{"compound": "monoclinic Al5MoTi4", "space_group": "C2/m", "method": "r2SCAN meta-GGA", "calculated density [g/cm^3]": 4.45, "cohesive energy [eV atom⁻¹]": 4.64, "density of states at the Fermi energy [per eV per atom]": 0.66}
{"compound": "delafossite silver chromite", "space_group": "R-3m", "method": "r²SCAN+U+rVV10", "formation energy per atom [eV atom⁻¹]": -1.65}
{"compound": "hexagonal cesium magnesium fluoride", "space_group": "P63/mmc", "method": "HSE06 hybrid DFT", "calculated energy gap [eV]": 8.95}
{"compound": "monoclinic AlO4W", "space_group": "C2/m", "method": "r²SCAN+U", "formation energy per atom [eV atom⁻¹]": -2.67}
{"compound": "rhombohedral Bi6Li3Mg5Pr2", "space_group": "R3m", "method": "the learned potential PET-OMat, at its own relaxed structure and not DFT's", "mean atomic volume of the MLFF-optimized structure [Å³/atom]": 28.87, "MLIP formation energy (MLIP-relaxed structures) [eV atom⁻¹]": -0.403, "formation energy with respect to competing phases, with relaxations and energies from the same ML interatomic potential [meV atom⁻¹]": 82}
{"compound": "rhombohedral ordered Ga0.5Al0.5BO3", "space_group": "R-3", "method": "an optimally tuned hybrid with spin-orbit coupling", "calculated energy gap [eV]": 8.58}
{"compound": "monoclinic N5Ti4", "space_group": "C2/m", "method": "r2SCAN meta-GGA", "calculated density [g/cm^3]": 4.67, "energy above the convex hull of competing phases [meV atom⁻¹]": 23, "cohesive energy [eV atom⁻¹]": 6.48, "density of states at the Fermi energy [per eV per atom]": 0.21}
{"compound": "triclinic Ca2CrO6W", "space_group": "P-1", "method": "r²SCAN+U", "calculated direct gap Eg^dir [eV]": 0.91}
{"compound": "MgHfO3", "space_group": "R3c", "method": "r2SCAN meta-GGA", "net spin moment [μB/atom]": 0.00}
{"compound": "orthorhombic OsP", "space_group": "Pnma", "method": "r²SCAN+rVV10", "calculated density [g/cm^3]": 13.18, "cohesive energy [eV atom⁻¹]": 6.30, "density of states at the Fermi energy [per eV per atom]": 0.15}
{"compound": "tetragonal MgO4Pt2", "space_group": "I41/a", "system": "without spin polarization", "method": "r2SCAN meta-GGA", "calculated density [g/cm^3]": 9.92, "cohesive energy [eV atom⁻¹]": 4.71, "density of states at the Fermi energy [per eV per atom]": 0.46}
{"compound": "orthorhombic cesium hydroxide", "space_group": "Cmc21", "method": "r²SCAN+rVV10", "net spin moment [μB/atom]": 0.00}